Computed values

* added oxygen atom in amorphous W₂N, mean of the supercells, without zero-point correction: PBEsol on rescaled r²SCAN geometries (remark: not checked against measurements; a site's energy may be too low, if the glass itself settled; a cell of the glass isn't fully settled; a most stable site has a host atom moved to another place, and a lower one may have been missed; the glass itself settled at a site, which makes this unsure; a learned potential made the glass) solution energy per atom at the most stable site relative to triplet O₂ gas -3.46 eV
* an extra O atom in amorphous W39Si23N38, in one cell, at the most stable site, with nearby atoms Si 1.69, Si 1.70, W 2.31 Å away, without zero-point energy: PBEsol on rescaled r²SCAN geometries (remark: not checked against measurements; a most stable site has a host atom moved to another place, and a lower one may have been missed; a learned potential made the glass) solution energy per atom at the most stable site relative to triplet O₂ gas -3.50 eV
* added chlorine atom in amorphous Ta₄N, mean of the supercells, without zero-point correction: RPBE on rescaled r²SCAN geometries (remark: not checked against measurements; a most stable site has a host atom moved to another place, and a lower one may have been missed; a learned potential made the glass) energy of solution per solute atom at the most favorable site with respect to gas-phase Cl₂ 0.10 eV
* added oxygen atom in amorphous Ta₅₀Si₂₀N₃₀, one simulated sample, most stable site, local environment of Ta at 2.09, 2.11, 2.15 and 2.20 Å, neglecting zero-point motion: PBEsol on rescaled r²SCAN geometries (remark: not checked against measurements; the glass itself settled at a site, which makes this unsure; a site's energy may be too low, if the glass itself settled; a most stable site has a host atom moved to another place, and a lower one may have been missed; a learned potential made the glass) solution energy per atom at the most stable site relative to triplet O₂ gas -3.81 eV